{"formula": "La2IrTe", "sg": "R-3m", "xc": "r2SCAN+rVV10", "field gradient Vzz (Ir) [×10²¹ V/m²]": -9.20, "field gradient's asymmetry (Ir)": 0.00}
{"formula": "AuTeSe", "sg": "P3m1", "xc": "r2SCAN+rVV10", "field gradient Vzz (Au) [×10²¹ V/m²]": 4.17, "field gradient's asymmetry (Au)": 0.00, "quadrupole coupling size (Au) [MHz]": 55.1, "highest NQR line (Au) [MHz]": 27.6}